Computed values

We ran DD-PBE0 on HSE06 geometries on a P–Fe defect pair (P_N–Fe_Ga) in wurtzite gallium nitride (charge +1, spin 2, about C3v symmetry, nucleus: Fe with 3 N at 1.91 Å and 1 P at 2.22 Å, part of the defect and with the most spin) (remark: may be spin-contaminated) and found that its net unpaired spin inside the atomic Voronoi polyhedron is 3.532 electrons.